Calculated properties

With rev-vdW-DF2, we obtain for NH2 adsorbed on Ru(0001) precovered with 7.9 O per nm² (1.02 nm² cell) (remark: this method missed its lab check on clean surfaces) a ΔE_f [NH3(g)/H2(g) reference] of -0.45 eV and a ΔΔE_ads vs. clean surface (positive = weaker binding) of 0.30 eV. With rev-vdW-DF2, we obtain for SiHF2 adsorbed on Ni/Si-terminated NiSi(010) (axes b < a < c) (remark: this method missed its lab check) a ΔE_form with HF, SiH4 and H2 gases as the energy reference of -3.32 eV.